formula	system	method	remark	result
amorphous SiO$_2$ surface with an OH density of 4.1 nm⁻²	dicarbonyl(cyclopentadienyl)cobalt adsorbed, lateral cell area 1.45 nm², under 10 Pa of gas	transition-state theory on rev-vdW-DF2//r2SCAN+rVV10	not checked against measurements; one patch of a glass that a learned potential made; the slab has a lower form	lg θ$_{eq}$ for molecular adsorption at 250 °C, with no reactions considered -6.5
bare W(110) surface	MoOF4 adsorbed on a full inhibitor layer of butanethiol (bound by BuSH → C4H9* + S* + ½ H2; 2.7 per nm²), less one molecule per cell,, lateral cell area 1.48 nm², under 10 Pa of gas	transition-state theory on r2SCAN+rVV10	not checked against measurements; with estimated vibrations	lg θ$_{eq}$ for molecular adsorption at 400 °C, with no reactions considered 0.0
bare Ru(0001) surface	MoCl5 adsorbed on a full inhibitor layer of acetylacetone (enol) (bound by Hacac → C5H7O2* + ½ H2; 2.5 per nm²), lateral cell area 1.57 nm², under 10 Pa of gas	transition-state theory on rev-vdW-DF2//r2SCAN+rVV10	not checked against measurements; it binds more strongly between the inhibitors; the adsorbed precursor is ionized, so this holds only at about one per cell; with estimated vibrations	lg θ$_{eq}$ for molecular adsorption at 400 °C, with no reactions considered -2.5
amorphous Si3N4 with 4.3 NH2 and 4.3 NH per nm²	dicarbonyl(methylcyclopentadienyl)(nitrosyl)molybdenum adsorbed on a full inhibitor layer of acetic acid (bound by AcOH + NH2* → C2H3O2* + NH3; 4.3 per nm²), 1.16 nm² cell, gas at 10 Pa	transition-state theory on rev-vdW-DF2//r2SCAN+rVV10	not checked against measurements; one patch of a glass that a learned potential made; the slab has a lower form; with estimated vibrations	lg θ$_{eq}$ for molecular adsorption at 250 °C, with no reactions considered -7.6
pristine (100) surface of TiN	bis(ethylcyclopentadienyl)ruthenium adsorbed on a full inhibitor layer of acetic acid (bound by AcOH → C2H3O2* + ½ H2; 5.6 per nm²), lateral cell area 1.78 nm², under 10 Pa of gas	transition-state theory on rev-vdW-DF2//r2SCAN+rVV10	not checked against measurements; with estimated vibrations	lg θ$_{eq}$ for molecular adsorption at 250 °C, with no reactions considered -10.6